First-principles data

crystal, space group, case, method, depth of the Li K edge's first peak under the conduction band by the Bethe-Salpeter equation [eV], linear dichroism of the Li K edge [Mb]
rhombohedral ordered K0.75Li0.25Br, R-3c, element: Li, BSE on r2SCAN, 2.4, 22.00